Computed values

compound	symmetry	theory	remark	largest local moment [Bohr magnetons]	saturation magnetization [T]	energy advantage of parallel spin alignment over the best alternative arrangement [meV per magnetic atom]
KZrVF7	Pnna	r2SCAN+U	the magnetic order is undecided	2.28	0.25	0.0